According to r2SCAN, Cr migration by the interstitial mechanism in theta-Al2O3 (space group C2/m) (path: the lowest for long-range travel along one line, charge 0) (remark: a rival form or path lies close; the supercell may bias an open shell's anisotropy; not checked against measurements) has a slope of migration energy vs. tensile biaxial strain in the (001) plane of 20 meV/% and a change in migration barrier per unit tensile strain, uniaxial stress along [100] of 0 meV/%.